{"compound": "amorphous InGaZnO4", "system": "O atom (bonded to 1 In, 1 Ga and 1 Zn at 1.85 to 2.10 Å), defect-free, quenched sample 2", "method": "LAK on r2SCAN geometries", "remark": "such values missed their lab check; a learned potential made the glass", "electric quadrupole coupling constant C_Q of the O-17 nucleus [MHz]": 4.51}
{"compound": "amorphous HfO₂ with 6.7 OH per 100 Å² of surface", "system": "reaction [C4H10O3Si]H* + HfCp(NMe2)3 → [C4H10O3Si]Hf(C5H5)(NMe2)2* + HNMe2 (HfCp(NMe2)3 = (cyclopentadienyl)tris(dimethylamido)hafnium) at a full inhibitor layer of butyltrihydroxysilane (bound by Si(nBu)(OH)3 + OH* → SiC4H11O3* + H2O; 4.2 per nm²), less one molecule per cell,, lateral cell area: 1.19 nm²", "method": "ωB97M-V//r2SCAN+rVV10", "remark": "not checked against measurements; one patch of a glass that a learned potential made; the reference layer relaxed to a lower form; the separated products may be too high", "reaction energy to the fully separated products, referenced to the separated reactants [eV]": -1.54}
{"compound": "cubic BN", "system": "interstitial C (Cᵢ), defect charge +1, spin moment 1 μB, 1×10²⁰ defects per cm³, phonon-electron scattering not included", "method": "PBEsol (partly with r2SCAN force constants) + T-matrix and Boltzmann transport", "remark": "the same calculation in r2SCAN missed its lab check on dopants that give free carriers; the defect's scattering is probably a little low; leaves out scattering by the defect's spin or reorientation; from a small supercell, whose images affect the defect strongly", "loss of lattice thermal conductivity (LTC) at room temperature [%]": 57, "excess thermal resistivity at room temperature [m K/kW]": 1.5}
{"compound": "reaction cyclo[C(CH2CH3)CH2CH2CHCH]* → EtCpH* + H* on Al/Co-terminated CoAl(110)", "system": "EtCpH: 1-ethylcyclopentadiene", "method": "rev-vdW-DF2", "remark": "not checked against measurements", "ΔrE for separately adsorbed species [eV]": -0.67}